First-principles data

rev-vdW-DF2 run on clean Cu(111), ordered monolayer of the alkyne C20H38 (R-C≡CH → RCC* + ½ H2, R = octadecyl), surface density 3.64 molecules per nm², 1 in each cell (remark: this kind of calculation missed its lab check) finished: SAM thickness (uncoated surface's top atom to molecules' top atom, H atoms excluded) = 16.5 Å